Simulation summary

Within DD-r2SCANH with spin-orbit coupling, sulvanite-type Cu$_3$TaSe$_4$ (P-43m, #215) is found to have a smallest vertical gap relative to the band gap E$_g$, both from DD-r2SCANH of 0.54 eV.
Within r²SCAN, the (101) surface of Sr16Rh8Ta7PO48 (I4/m) (remark: may be polar) is found to have a surface energy per unit area of 1.51 J/m².
Within r²SCAN, the (100) surface plane of Ti$_3$Pd$_7$ (C2/m, #12) is found to have an electron work function of 3.61 eV.
Within HSE06, Ba4Ti3O10 (Fmm2) is found to have a total magnetic moment per atom of 0.00 μB per atom.
A neutral Se vacancy in ZnBeSe2 (I-42d) was studied in r²SCAN, where its vacancy-induced change in total magnetic moment equals 0.00 Bohr magnetons.
The (02-21) surface plane of Ca$_2$Al$_3$Ge (R-3m, #166) was studied in r²SCAN, where its surface energy per unit area equals 0.91 J/m².
Cd$_3$W(H$_2$PO$_3$)$_8$·4H$_2$O (P1, #1) was studied in r2SCAN+rVV10, where its modulus of elasticity in shear equals 16 GPa and its elastic modulus equals 43 GPa.
The (110) surface plane of Zr$_5$Hg$_3$ (P4/mmm, #123) was studied in r²SCAN, where its electron work function equals 3.79 eV.
Within r²SCAN, interstitial B in FeNi$_7$ (Fm-3m, #225) is found to have a binding energy of a single interstitial B atom of -0.52 eV, a ΔV$_{rel}$(B_i) of 8.4 Å^3 and a net spin moment change of the simulation cell after inserting one boron atom of -1.56 Bohr magnetons.
Y4Al2O9 (P21/c) was studied in a learned potential, on slabs that it relaxed and DFT didn't, where its Wulff-averaged surface energy from slabs optimized by a machine learning interatomic potential without DFT relaxation equals 1.32 J/m², its fractional contribution of the dominant facet family to the Wulff surface area, using MLFF-relaxed rather than DFT-relaxed slabs equals 58 %, its equilibrium crystal shape (ECS) flatness (slabs relaxed by ML potential, not DFT) equals 1.13, its elongation of the Wulff construction from slabs optimized with a machine learning interatomic potential but not with DFT equals 1.17 and its sphericity Ψ of the Wulff construction from slabs optimized with a machine-learned interatomic potential and not with DFT equals 0.866.
Tb5Zn4In (P4/mmm) was studied in r²SCAN, where its modulus of elasticity in shear equals 37 GPa and its elastic modulus equals 93 GPa.
Within HSE06, rhombohedral CdSnO$_3$ is found to have a total magnetic moment per atom of 0.00 μB per atom.